We ran DFT (r2SCAN) on Ca5Pd2Sb (space group I4/mcm) and found that its density is 3.98 g/cm³, its energy above competing phases is 24 meV/atom, its cohesive energy is 3.41 eV/atom and its states at Fermi level is 0.46 per eV per atom.
We ran DFT (r2SCAN) on AgCdGaTe3 (space group C222_1) and found that its density is 5.79 g/cm³, its energy above competing phases is 8 meV/atom and its cohesive energy is 2.67 eV/atom.
We ran DFT (r2SCAN) on YMnSn2 (space group C2/m) and found that its density is 6.37 g/cm³, its energy above competing phases is 164 meV/atom, its cohesive energy is 3.80 eV/atom and its states at Fermi level is 0.37 per eV per atom.
We ran DFT (r2SCAN) on RbZn11 (space group I4_1/amd) and found that its density is 6.75 g/cm³, its energy above competing phases is 51 meV/atom, its cohesive energy is 1.44 eV/atom and its states at Fermi level is 0.22 per eV per atom.
We ran r2SCAN+U on Na2CeMnO4 (space group I-4m2) and found that its density is 4.95 g/cm³ and its energy above competing phases is 17 meV/atom.
When orthorhombic BaGe2 is calculated with DFT (r2SCAN), the density is 5.10 g/cm³, the energy above competing phases is -60 meV/atom and the cohesive energy is 3.90 eV/atom. Experimentally, it has a density of 5.14 g/cm³ (orthorhombic BaSi2 type).
We ran DFT (r2SCAN) on Fe4Ni5 (space group P4/mmm) and found that its density is 8.57 g/cm³, its energy above competing phases is 0 meV/atom, its cohesive energy is 4.77 eV/atom and its states at Fermi level is 0.50 per eV per atom.
When Ba2ZnTeO6 (space group C2/m) is calculated with DFT (r2SCAN), the density is 6.63 g/cm³, the energy above competing phases is -41 meV/atom and the cohesive energy is 4.69 eV/atom.